* TaB2 (P6/mmm), Ta migration by the vacancy mechanism, self-diffusion: PBEsol on r²SCAN geometries (remark: not checked against measurements; activation energies built on it missed their lab check) migration energy in the (001) plane 6.43 eV, upper bound on the 3D migration barrier 8.74 eV
* W2C (P-31m), diffusion of interstitial Cu: RPBE on r²SCAN geometries (remark: not checked against measurements) migration energy in the (001) plane 1.78 eV, upper bound on the 3D migration barrier 2.92 eV, dissolution energy of Cu at the rate-limiting saddle point (reference: bulk copper) 5.24 eV
* diffusion of the interstitial O along the coincidence interface of Al3Sc(111) with Ta-terminated WC-type TaN(0001), 1:4 heterointerface supercell, azimuthal angle 0°, misfit strain of -1.6% and -1.6% accommodated in TaN: DFT-r2SCAN (remark: this method missed its lab check; an idealized interface) migration barrier along [10-1] 0.62 eV, migration barrier along [-12-1] 0.62 eV, minimum migration barrier over directions, relative to the bulk value 0.03 eV, migration barrier in the easiest direction minus the bulk's, plus the segregation energy -0.19 eV
* alpha-Ti (P63/mmc), Al migration by the vacancy mechanism, path: the lowest for long-range travel within one plane, on Ti's site, paired with a vacancy of Ti: RPBE migration energy barrier 0.87 eV
* diffusion of the pair of substitutional Ge and a vacancy on Si sites along the Σ5 (310)[001] symmetric tilt grain boundary in diamond-cubic Si, charge 0: DFT-PBEsol (remark: not checked against measurements) migration barrier along [1-30] 1.96 eV
* MnP-type NiSi, diffusion of Ni-site Mn via Ni vacancies, path: the lowest for long-range travel: DFT-r2SCAN (remark: not checked against measurements) migration energy barrier 2.50 eV
* GB diffusion of self-interstitial Ni in CsCl-type NiAl along the symmetric Σ5 (310) boundary with tilt axis [001]: DFT-r2SCAN (remark: not checked against measurements; may depend on the cell's width) migration barrier along [1-30] 2.22 eV, minimum migration barrier over directions, relative to the bulk value 1.09 eV, migration barrier in the easiest direction minus the bulk's, plus the segregation energy -2.61 eV
* RuAl (Pm-3m), Sn migration by the vacancy mechanism, on Ru's site, paired with a vacancy of Ru: optB86b-vdW on r²SCAN geometries (remark: not checked against measurements; an upper bound; activation energies built on it missed their lab check) migration barrier in all three dimensions 2.36 eV, highest transition-state energy among the impurity hops, referenced to the ground-state impurity–vacancy complex 2.15 eV